Formula & Symmetry & Method & Result \\
\hline
MnCa$_3$Sr$_4$O$_8$ & R$\bar{3}$m & r2SCAN + spin-orbit coupling & magnetocrystalline anisotropy coefficient 0.0027 MJ/m³; magnetic anisotropy ΔE 0.0041 meV per magnetic atom \\
Ca2AlF8 & C2/m & r2SCAN + spin-orbit coupling & magnetocrystalline anisotropy coefficient 0.015 MJ/m³; magnetic anisotropy ΔE 0.0063 meV per magnetic atom; spin magnetization μ₀M 0.08 T \\